Computed values

Formula, Symmetry, Case, Method, Remark, Result
PtAl, P2_13, "isolated [110] wire in vacuum, 0.46 nm in diameter,, modeled as a periodic Al4Pt4 cell of 8 atoms", RPBE on rescaled r2SCAN geometries, not checked against measurements; partly reconstructed from the ideal cut, E − E_bulk per atom at 0 K 1.284 eV per atom; excess energy per unit nominal surface area at 0 K 1.60 J/m²
amorphous Al2O3 with 7.2 OH per nm², -, "reaction C4H11OSi* + H* → C4H12OSi at a full inhibitor layer of butylsilane (bound by SiH3(nBu) + H* → SiC4H11* + H2; 2.7 per nm²), 1.11 nm² cell", rev-vdW-DF2//r2SCAN+rVV10, r2SCAN+rVV10 missed its lab check on layers' densities and losses; one patch of a glass that a learned potential made; the reference surface relaxed to a lower form; the slab has a lower form, "energy barrier to reaction 0.40 eV; reaction energy before product desorption 0.30 eV; reaction energy with products at infinite separation 1.54 eV; byproduct desorption energy, E_des 1.24 eV"
threefold-coordinated Si atom bonded to two O and one Si near the interface of SiO2 on Si0.75Ge0.25(110) strained to the in-plane lattice constant of Si, -, "1.4 Å into the amorphous SiO2 from interface 1, total charge +1, reaction: Si-H → bare Si + H in a nearby bond", HSE06, one path at one site in one model; this method missed its lab check, energy of the transition state relative to the neutral passivated site alone and a hole at the valence edge of Si0.75Ge0.25 2.97 eV; energy of the final state relative to the neutral passivated site alone and a hole at the valence edge of Si0.75Ge0.25 2.48 eV
hydroxylated (111) surface of bixbyite-type In2O3 with a bridging OH coverage of 3.4 nm⁻², -, "Cl atom (in Cl3Hf; bonded to Hf; one of 3 alike) of the adsorbed product of the step O-H* + HfCl4 → O-HfCl3* + HCl, 0.56 nm⁻² coverage", r2SCAN+rVV10, the product may have lower forms, chlorine–hafnium bond length 2.35 Å; z − z(top heavy atom of the adsorbate-free surface) 2.5 Å
"Ga0.75Sc0.25N with 2.08% cation-site Y doping in the layered-hexagonal (h-BN-type) phase, layers held planar", -, "0 GPa, Ga35Sc12YN48 quasirandom supercell, single configuration", r2SCAN+rVV10, not checked against measurements, cell length a 3.430 Å; lattice parameter c 4.574 Å
the reaction cyclo[C(CH2CH3)CH2CH2CH2CH2CH]* → cyclo[C(CH2CH3)CH2CH2CH2CHCH]* + H* on Ru(10-15), -, -, optB88-vdW//rev-vdW-DF2, not checked against measurements, reaction energy at infinite separation of the adsorbed species -0.67 eV
AlB2-type TaB2, -, r2SCAN-relaxed structure, PBEsol, -, average Fermi velocity 9.78 ×10⁵ m/s
aqueous-phase indium–arsenic bond oxidation of In(OH)2(H2O)-AsH2 (a model cluster for InAs) with H2O2 as the oxidizing agent and H3O⁺ present, -, "3 more explicit waters, c(etchant) = 1 mol/L, etchant preassembled, oxidation in multiple steps", ωB97M-V/SMD//B3LYP-D4, "this method missed its lab check; B3LYP-D4 and ωB97M-V disagree, so the saddle may be misplaced; probably too high, as this functional overestimates saddles with a long O-O bond; the metal has fewer neighbors than in many solids, so may react far more easily than its film; the metal may hold too few waters; ωB97M-V's barriers on metals are below measured ones", "free energy of activation ΔG_act (25 °C, max. rise from reactants or any prior minimum, even off-path) 127.5 kJ mol⁻¹; log₁₀(k_TST/s⁻¹) per bond (25 °C, [preassociated etchant] = 1 M) -9.6"